First-principles data

Sn2Si3Ge in Cm, No. 8 by PBE -> mass per unit volume 4.261 g/cm3, mean nearest-neighbour distance 2.470 angstrom, lattice constant a 13.76 angstrom, b-axis lattice constant 4.159 angstrom, lattice parameter c 5.929 angstrom, conventional-cell β 115.0 degrees
InTe in P63/mmc, No. 194, sheet, layer number N = 1 by r2SCAN+D3(BJ) -> cleaving energy 0.23 J m⁻²
ordered GeS0.5Te0.5 in Cm, No. 8, (010) surface plane, 8.0 Å thick film by TPSS -> CBM depth below vacuum 4.00 eV
HfSSe, sheet by RPBE -> IP 5.71 eV